Simulation summary

Formula, Symmetry, Functional, States at the Fermi level [per eV per atom]
SrGa2 (strontium digallide), #191, r2SCAN meta-GGA, 0.38